the protonolysis reaction Ni(CH2CHCH2)2(g) + HCOOH(g) → Ni(CH2CHCH2)(HCOO)(g) + CH3CHCH2(g) was studied in PW6B95-D3(BJ)//ωB97X-D3(BJ) (remark: the same calculation in ωB97M-V missed its lab check on transition metals' reaction enthalpies), where its ΔH of reaction at 298 K equals -42.2 kJ mol⁻¹. Mg on Rh's site at the 1/2⟨110⟩ 60° dislocation in Rh [Fm-3m] (Burgers vector 1/2⟨110⟩, line along ⟨110⟩, glide plane (111), one defect per 8.0 Å of line) was studied in RPBE on PBEsol geometries (remark: the same calculation in r2SCAN missed its lab check in other metals), where its defect–dislocation interaction energy, with attraction counted as positive equals 0.46 eV. Within r²SCAN, Bi-segregated Cu(111)/Ru(0001) coincidence interface (occupying the Cu lattice site 3.2 Å from the boundary plane, 0.72 nm² of interface per impurity atom, 13:12 surface cell coincidence, in-plane misorientation 16.1°, Ru slab strained by -2.7% and -2.7%) (remark: not checked against measurements; an idealized interface, with no sites tried inside the Ru) is found to have a segregation energy relative to a substitutional site in bulk Cu (negative = favorable segregation) of -0.04 eV. Hf0.5Zr0.5O2 (polar orthorhombic, No. 29) doped with Ge and Ti on 6.25% and 6.25% of the cation sites respectively (mechanically free, single Hf14Zr14Ge2Ti2O64 SQS, monodomain, long axis as 1, polarization as 3, sign of P taken from the fluorite reference) was studied in PBEsol (remark: not checked against measurements), where its stiffness coefficient C11 equals 275 GPa, its stiffness coefficient C22 equals 363 GPa, its stiffness coefficient C33 equals 368 GPa, its stiffness coefficient C23 equals 124 GPa, its stiffness coefficient C13 equals 82 GPa and its stiffness coefficient C12 equals 106 GPa. the gas-phase ligand exchange MoCl4 + SiH(CH3)3 → MoHCl3 + SiCl(CH3)3 was studied in transition-state theory with Eckart tunneling on PBE0-D3(BJ)//ωB97X-D3(BJ) (remark: not checked against measurements), where its base-10 logarithm of the limiting high-pressure rate constant k∞ in cm³ molecule⁻¹ s⁻¹ at 100 °C equals -23.3, its base-10 logarithm of the limiting high-pressure rate constant k∞ in cm³ molecule⁻¹ s⁻¹ at 200 °C equals -21.6, its base-10 logarithm of the limiting high-pressure rate constant k∞ in cm³ molecule⁻¹ s⁻¹ at 300 °C equals -20.4 and its base-10 logarithm of the limiting high-pressure rate constant k∞ in cm³ molecule⁻¹ s⁻¹ at 400 °C equals -19.5. Within LDA on r²SCAN+rVV10 geometries, a free-standing (001) film of 6 cation layers cut from monoclinic (P21/c) HfO2 (2×1 cell, bare, doped with 2 Y for Hf and 1 O vacancy per 53 Å² cell, dopants in the outermost cation layer) (remark: not checked against measurements) is found to have a dopant formation energy with bixbyite Y2O3 as source and monoclinic HfO2 as sink of -0.485 eV per Y and a doping-induced change in the vacuum level difference (dopant-side surface minus opposite surface) of -0.69 eV. Within r²SCAN-D4//ωB97X-D3(BJ), gaseous WF5(NHMe) (name: pentafluoro(methylamido)tungsten) (remark: not checked against measurements) is found to have an ionization energy without geometry relaxation of 10.41 eV, an electron affinity (vertical) of 1.69 eV, an adiabatic electron affinity (AEA) of 2.19 eV and an E(neutral) − E(anion) at the anion's equilibrium geometry of 2.63 eV. Within r²SCAN, interstitial O paired with an interstitial H atom (O_{i}–H_{i}) in cubic indium(III) oxide (charge -1, C3 symmetry, local vibrational mode: the highest of 5, mainly a stretch of O-H) is found to have a change in harmonic wavenumber upon deuteration at the defect's H site of -1006.7 1/cm, a H/D wavenumber ratio in the harmonic approximation on deuteration of the defect of 1.375 and a harmonic wavenumber shift Δν on substituting ¹⁸O for ¹⁶O at the defect's oxygen site of -11.8 1/cm. An Al atom (in CH3Al; bonded to C, and to 3 Si of the surface) of reacted AlHMe2 (split into CH4Al (on Si) and CH3 (on Si)) on p(2×2) asymmetric-dimer reconstruction of clean Si(100) (coverage = 0.85/nm2) was studied in HSE06 ΔSCF on r²SCAN+rVV10 geometries (remark: its lab check passed, but had no case like this; its calibration, in a metal, may not carry over; other products may be lower), where its Al 2p3/2 core-level binding energy (CLBE, from the surface's pre-adsorption vacuum level, aligned to one measured peak) equals 78.55 eV. An O atom (of a hydroxyl; neighbours In at 2.16 Å (which has 6 O), In at 2.31 Å (6 O); H at 0.969 Å; 0.97 Å from the defect) at interstitial H (charge +1; as a hydroxyl; nearest metals In at 2.6 Å, In at 2.7 Å, Zn at 2.7 Å, Zn at 2.8 Å and Zn at 3.0 Å) in amorphous phase of In-Ga-Zn-O with 2:1:2 cation stoichiometry was studied in LAK with a full core hole on r²SCAN geometries (remark: such values missed their lab check; a learned potential made the glass), where its O K-edge absorption onset shift relative to the same atom without the defect equals 1.59 eV and its shift in the center of gravity of the O K-edge absorption relative to the same atom without the defect equals 0.72 eV. Within rev-vdW-DF2, a SiH2Cl2 adsorbate on Si-terminated NbSi2(10-12) bearing 5.2 I atoms nm⁻² (1.53 nm² of surface per periodic cell) (remark: the surface itself rearranges) is found to have a Bader net charge Q_ads of -0.05 e, a ΔΦ_ads of 0.05 eV and an upper end of the adsorbate's harmonic vibrational spectrum of 2218 1/cm. Cu on the Al site at the Σ3 (112)[1-10] symmetric tilt grain boundary of CsCl-type NiAl (solute coverage 1.24 atoms/nm²) was studied in r²SCAN (remark: not checked against measurements), where its segregation energy relative to the equivalent site in bulk NiAl (negative if bound), most stable site equals -0.35 eV. Ruddlesden-Popper Sr3Ti2O7 ((001) film at +2% biaxial strain, space group Fmm2, the ideal Ruddlesden-Popper cell's axes a ≤ b) was studied in PBEsol on r²SCAN+rVV10 geometries (remark: this method missed its lab check; functionals give different space groups), where its high-frequency dielectric constant along a equals 5.32, its electronic dielectric constant ε∞ along b equals 5.32 and its electronic (ion-clamped) permittivity along c equals 5.24. the CH2CH2CH2CH2CH2CH2CH2CH2 ring adsorbed on Ru(0001) was studied in detailed balance with unit sticking on rev-vdW-DF2 (remark: this method missed its lab check on binding energies), where its log10 of the desorption rate constant in s⁻¹ at 200 °C equals 7.6, its log10 of the desorption rate constant in s⁻¹ at 300 °C equals 9.2 and its log10 of the desorption rate constant in s⁻¹ at 400 °C equals 10.2. CoCp(CO)2 adsorbed on amorphous HfO2 with 6.7 OH per nm² (molecularly adsorbed at 0.84 per nm²) was studied in ωB97M-V//r²SCAN+rVV10 (remark: not checked against measurements; one small patch, and a learned potential made the glass), where its electronic adsorption energy ΔE_ads, exothermic negative equals -1.01 eV. Within HSE06, O-deficient monoclinic Hf0.5Zr0.5O2 (P21/c) with 6.25% of O sites vacant and uncompensated (zero stress, one Hf16Zr16O60 special quasirandom structure (SQS)) (remark: not checked against measurements) is found to have a mean static relative permittivity at constant strain of 18.7, a direction-averaged optical permittivity of 5.21, a smallest principal component of the clamped static dielectric tensor of 15.9, a middle eigenvalue of the static dielectric tensor at fixed strain of 18.9 and a largest principal static dielectric constant at fixed strain of 21.4. The reaction O-H* + HfI4 → O-HfI3* + HI at a full inhibitor layer of bis(dimethylamino)dimethylsilane (bound by SiMe2(NMe2)2 + H* → SiC4H12N* + C2H7N; 2.1 per nm²) on OH-terminated amorphous SiO2 (4.1 OH nm⁻²) (1.45 nm² periodic slab, gas held at 10 Pa) was studied in transition-state theory on rev-vdW-DF2//r²SCAN+rVV10 (remark: not checked against measurements; one patch of a glass that a learned potential made; the slab has a lower form; with estimated vibrations), where its log10(net TOF / s⁻¹) at 150 °C, without competing reactions equals -3.9, its log10(net TOF / s⁻¹) at 250 °C, without competing reactions equals -3.5 and its log10(net TOF / s⁻¹) at 350 °C, without competing reactions equals -3.2. the gas-phase reaction PMe2(iPr) → PMe2 + iPr was studied in a collision-limit estimate on PBE0-D3(BJ) (remark: not checked against measurements), where its log10 of an upper bound on the high-pressure rate constant in s⁻¹ at 200 °C equals -9.8, its log10 of an upper bound on the high-pressure rate constant in s⁻¹ at 300 °C equals -4.6 and its log10 of an upper bound on the high-pressure rate constant in s⁻¹ at 400 °C equals -0.9. a freestanding Hf0.5Zr0.5O2 membrane with (001) faces and 6 cation layers, derived from the polar oIII polymorph (Pca2_1) (polar axis: c, ordering: alternate Hf/Zr planes, positive-face adsorbate: Cl⁻, negative-face adsorbate: H⁺, coverage: 1 of each per 26 Å² cell) was studied in PBEsol on r²SCAN+rVV10 geometries (remark: not checked against measurements; rough, as the bare film leaves this phase), where its reaction energy ΔE per +/− charge pair deposited on the surfaces of the adsorbate-free slab, with HCl as reactant (negative if downhill) equals -1.470 eV. an isolated neutral H–Cd atom pair (lowest potential curve found, separated-atom asymptote set to zero) was studied in scalar-relativistic ωB97M-V (remark: not checked against measurements), where its potential energy of interaction with the atoms 1.2 Å apart equals 2.315 eV, its potential energy of interaction with the atoms 1.3 Å apart equals 0.888 eV, its potential energy of interaction with the atoms 1.4 Å apart equals 0.002 eV and its potential energy of interaction with the atoms 1.5 Å apart equals -0.519 eV. The (132) surface plane of cobalt disilicide (fluorite structure, unreconstructed, vicinal to (111), terraces terminated by a complete Si-Co-Si trilayer, most stable edge termination in PBEsol at mid-range chemical potentials, lowest-coordinated atom 5-fold Si, Si excess of 1 per period relative to bulk plus terraces) was studied in r²SCAN+rVV10 on rescaled PBEsol geometries (remark: not checked against measurements), where its WF equals 5.0 eV. The reaction CHO2* + H2O → HCOOH + OH* at a full inhibitor layer of HCOOH (bound by HCOOH → CHO2* + ½ H2; 6.7 per nm²) on bare Cu(111) (1.48 nm² cell) was studied in RPBE//r²SCAN+rVV10 (remark: r2SCAN+rVV10 missed its lab check on layers' densities and losses), where its TS energy relative to separated reactants equals 0.36 eV, its ΔE_rxn (separated reactants → adsorbed products) equals 0.30 eV, its net reaction energy with reactants and products at infinite separation equals -0.39 eV and its desorption energy of the gaseous by-product equals -0.69 eV. O hopping between interstitial positions in tantalum nitride [P-62m] (the diffusing oxygen pushes a host nitrogen atom off its site and takes its place along the way) was studied in RPBE on rescaled r²SCAN geometries (remark: not checked against measurements; a lower path may have been missed), where its migration energy for three-dimensional diffusion excluding zero-point energy equals 4.45 eV and its migration energy Em for three-dimensional diffusion including r2SCAN ZPE equals 4.40 eV. Within rev-vdW-DF2, the bond scission of adsorbed CH3CHCH2 that gives CH3CHCH* and H* on nickel (111) is found to have a TS C···H distance (bond cleavage) of 1.73 Å, an abs(ν_imag) at the TS, rigid slab of 778 1/cm, a net Bader charge on the adsorbate in the activated complex of -0.31 e and a ΔZPE‡ (forward) of -0.15 eV. the gas-phase dissociative ionization e⁻ + S2Cl2 → SSCl + Cl⁺ + 2 e⁻ (parent molecule: disulfur dichloride) was studied in CCSD(T)//ωB97X-D3(BJ) (remark: not checked against measurements), where its minimum energy thermochemically required for the reaction at 0 K equals 14.99 eV. an isolated neutral Nb–Sb atom pair (pair potential normalized to the Coulomb repulsion of the bare nuclei, lowest electronic state obtained) was studied in scalar-relativistic r²SCAN (remark: not checked against measurements), where its screening function χ at an internuclear separation of 0.35 Å equals 0.0961, its screening function χ at an internuclear separation of 0.4 Å equals 0.0753, its screening function χ at an internuclear separation of 0.45 Å equals 0.0606, its screening function χ at an internuclear separation of 0.5 Å equals 0.0500, its screening function χ at an internuclear separation of 0.6 Å equals 0.0346 and its screening function χ at an internuclear separation of 0.7 Å equals 0.0236. An ordered monolayer of the phosphonic acid C8H19O3P (R-PO(OH)2 → RPO3H* + ½ H2, R = octyl) on pristine TiN(100) was studied in optB88-vdW on rev-vdW-DF2 geometries (remark: this kind of calculation missed its lab check), where its optimal packing density among 3.2, 3.74 and 4.48 (lowest energy per molecule) equals 4.48 molecules/nm². the conversion of Zn(OH)(OIn(OH)2(H2O))(H2O)2 into In(OH)3(H2O) and ZnCl(OH)(H2O)2 by reaction with HCl in water (1 mol dm⁻³ in pure water, undissociated forms, no explicit solvent) was studied in PBE0-D3(BJ)/SMD//B3LYP-D4 (remark: checked against only a few measurements), where its free-energy change ΔG from reactants to products at 25 °C equals -44.6 kJ mol⁻¹. La/W co-substituted Hf0.5Zr0.5O2 (monoclinic, P21/c) with cation fractions of 12.5% and 6.25%, respectively (zero stress, one Hf13Zr13La4W2O64 special quasirandom structure (SQS)) was studied in r²SCAN+rVV10 (remark: not checked against measurements; the monoclinic phase is strongly distorted), where its polycrystalline bulk modulus in the Hill approximation equals 160 GPa and its arithmetic mean of the Voigt and Reuss shear moduli equals 63 GPa. A Zn atom (bonded to 4 O; 2.84 Å from the defect) at interstitial H (charge -1; as H on metal; nearest metals Zn at 1.7 Å, Zn at 1.7 Å, Zn at 2.6 Å, Zn at 2.8 Å and Zn at 3.3 Å) in InGaZnO4 in the amorphous phase was studied in LAK on r²SCAN geometries (remark: such values missed their lab check; a learned potential made the glass; usually not the lowest form at this charge; includes a lasting rearrangement of the glass), where its nuclear quadrupole coupling constant C_Q of ⁶⁷Zn equals 24.5 MHz. Within transition-state theory on r²SCAN+rVV10, the reaction Hf(NMe2)4 → C8H23HfN4* + H* (by C-H scission; Hf(NMe2)4 = tetrakis(dimethylamido)hafnium) at a full inhibitor layer of ethanol (bound by EtOH → C2H5O* + ½ H2; 5.9 per nm²), less one molecule per cell, on bare Mo(110) (1.54 nm² cell, gas at 10 Pa) (remark: not checked against measurements; the reference layer relaxed to a lower form; with estimated vibrations) is found to have an Arrhenius activation energy at 250 °C, relative to the adsorbed state of 0.90 eV, a log10(ν / s⁻¹) of the reaction out of the adsorbed state at 250 °C of 9.1, a log k (base 10, k in s⁻¹) for the surface reaction from the adsorbed state at 250 °C of 0.5, a log10(k_−1/s⁻¹) for the reverse step at 250 °C of 2.6 and a log10 of the reaction probability per surface collision at 250 °C of -13.4. Cr on Al's site in wurtzite AlN [P63mc] (charge +1, 2 unpaired electrons) was studied in r²SCAN, where its Cr–N distance to the 3 nearest N neighbors equals 1.87 Å, its Cr–N bond-stretching stiffness for each of the 3 N atoms closest to Cr equals 11.5 eV/Å², its d(Cr–N) for the 4th nearest N atom equals 1.89 Å and its bond-stretching force constant k between Cr and its 4th closest N atom equals 9.8 eV/Å².